| Compound | Space group | Case | Theory | Remark | Result |
|---|---|---|---|---|---|
| α-GaN | - | Wᵢ, spin magnetic moments of 1 and 0 μB in charge states +5 and +4, respectively | HISS | an unsure charge correction; such barriers missed their lab check, and real ones can be far lower | E_b (Marcus), electron capture, q = +5 2.39 eV; classical hole capture barrier at charge +4 from the configuration coordinate diagram 0.00 eV; E_b (Marcus), hole capture, q = +4 0.00 eV |
| monoclinic HfO₂ | P2₁/c, #14 | Be(Hf), spin state with total moment 0 μB for defect charge 0 and 1 μB for defect charge -1, metastable form of the defect at charge -1 | DD-r²SCAN | it has rearranged away from the named sites; the same atoms are lower as another defect; one charge is never the lowest (negative U); the carrier changes its orbital on the way; one vibration describes it poorly; the host also self-traps holes; from an extrapolated curve; such barriers missed their lab check, and real ones can be far lower | E_b (Marcus), hole capture, q = -1 0.18 eV |
| diamond cubic Si | Fd3̄m, #227 | (Liᵢ + Zn(Si)) complex, spin magnetic moments of 1 and 0 μB in charge states 0 and -1, respectively | HISS | the carrier changes its orbital on the way; such barriers missed their lab check, and real ones can be far lower | E_b (Marcus), electron capture, q = 0 1.04 eV; E_b (Marcus), hole capture, q = -1 0.05 eV |
| diamond-cubic Ge | Fd-3m | Au on Ge's site, net spin 1 μB at charge 0 and 0 μB at charge -1 | HISS | the spin is unsure; such barriers missed their lab check, and real ones can be far lower | E_b (Marcus), electron capture, q = 0 1.20 eV |
| 2H-AlN | - | (V(Al) + Be(Al)) complex, spin state with total moment 1 μB for defect charge +1 and 0 μB for defect charge 0, metastable form of the defect at charge 0 | DD-r²SCAN | the same atoms are lower as another defect; such barriers missed their lab check, and real ones can be far lower | E_b (Marcus), hole capture, q = 0 0.48 eV |
| alpha-Al2O3 | R-3c | interstitial Ir, net spin 0 μB at charge -1 and 1 μB at charge -2 | r²SCAN | the same atoms are lower as another defect; one vibration describes it poorly; from an extrapolated curve; such barriers missed their lab check, and real ones can be far lower | E_b (Marcus), electron capture, q = -1 0.26 eV; E_b (Marcus), hole capture, q = -2 1.40 eV |
| monoclinic Ga₂O₃ | - | Nᵢ, spin magnetic moments of 1 and 0 μB in charge states +4 and +3, respectively | r²SCAN | the same atoms are lower as another defect; one charge would lose its carrier to a band; the host also self-traps holes; from an extrapolated curve; such barriers missed their lab check, and real ones can be far lower | E_b (Marcus), hole capture, q = +3 0.69 eV |
| quartz (SiO₂) | P3₂21, #154 | Re(Si), spin state with total moment 1 μB for defect charge 0 and 2 μB for defect charge -1, metastable form of the defect at charge -1 | DD-r²SCAN | a lower electronic state was found; such barriers missed their lab check, and real ones can be far lower | E_b (Marcus), electron capture, q = 0 0.49 eV |
| bixbyite In2O3 | Ia-3 | P on O's site, net spin 1 μB at charge +4 and 0 μB at charge +3 | r²SCAN | it has rearranged away from the named sites; one charge is never the lowest (negative U); such barriers missed their lab check, and real ones can be far lower | E_b (Marcus), electron capture, q = +4 0.02 eV |
| 4H-SiC | - | (V(Si) + F(C)) complex, at the hexagonal C site and the quasi-cubic Si site, total magnetic moment 0 μB (charge -1) and 1 μB (charge -2), metastable state of charge -2 | r²SCAN | a lower electronic state was found; other motions may carry the capture; such barriers missed their lab check, and real ones can be far lower | E_b (Marcus), hole capture, q = -2 1.45 eV |
| beta-Si₃N₄ | - | Ptᵢ, spin magnetic moments of 1 and 0 μB in charge states +1 and 0, respectively | r²SCAN | other motions may carry the capture; the carrier changes its orbital on the way; one vibration describes it poorly; such barriers missed their lab check, and real ones can be far lower | E_b (Marcus), electron capture, q = +1 1.39 eV |
| zinc-blende GaAs | F4̄3m, #216 | (V(As) + Si(Ga)) complex, spin magnetic moments of 1 and 0 μB in charge states +1 and 0, respectively | HSE | one charge is never the lowest (negative U); such barriers missed their lab check, and real ones can be far lower | E_b (Marcus), electron capture, q = +1 0.55 eV; E_b (Marcus), hole capture, q = 0 0.00 eV |
| InGaZnO4 | P2/m | Se on O's site, with its cations ordered, on the O site with 1 Ga + 3 In neighbours at a mean 2.15 Å, net spin 1 μB at charge +1 and 0 μB at charge 0, in a metastable form at charge +1 | r²SCAN | one charge is never the lowest (negative U); from an extrapolated curve; such barriers missed their lab check, and real ones can be far lower | E_b (Marcus), electron capture, q = +1 0.52 eV; classical hole capture barrier at charge 0 from the configuration coordinate diagram 0.10 eV; E_b (Marcus), hole capture, q = 0 0.11 eV |
| Si₂N₂O | Cmc2₁, #36 | V(N), spin magnetic moments of 0 and 1 μB in charge states +3 and +2, respectively | r²SCAN | the same atoms are lower as another defect; one charge is never the lowest (negative U); one vibration describes it poorly; from an extrapolated curve; such barriers missed their lab check, and real ones can be far lower | E_b (Marcus), electron capture, q = +3 1.19 eV; E_b (Marcus), hole capture, q = +2 0.55 eV |
| monoclinic ZrO₂ | P2₁/c, #14 | V(Zr), spin state with total moment 0 μB for defect charge -2 and 1 μB for defect charge -3, metastable form of the defect at charge -3 | HISS | one charge is never the lowest (negative U); a lower electronic state was found; the carrier changes its orbital on the way; one vibration describes it poorly; the host also self-traps holes; from an extrapolated curve; such barriers missed their lab check, and real ones can be far lower | E_b (Marcus), hole capture, q = -3 0.13 eV |
| zinc-blende SiGe | F4̄3m, #216 | (Fᵢ + V(Ge)) complex, chemically ordered alloy, total spin moment of 0 μ_B in the +1 charge state and 1 μ_B in the 0 charge state | r²SCAN | the same atoms are lower as another defect; one charge is never the lowest (negative U); one charge would lose its carrier to a band; such barriers missed their lab check, and real ones can be far lower | E_b (Marcus), electron capture, q = +1 0.97 eV; classical hole capture barrier at charge 0 from the configuration coordinate diagram 0.04 eV; E_b (Marcus), hole capture, q = 0 0.04 eV |
| hexagonal La2O3 | P-3m1 | Al on La's site, net spin 1 μB at charge +1 and 0 μB at charge 0 | DD-r²SCAN | the host also self-traps holes; such barriers missed their lab check, and real ones can be far lower | E_b (Marcus), hole capture, q = 0 0.00 eV |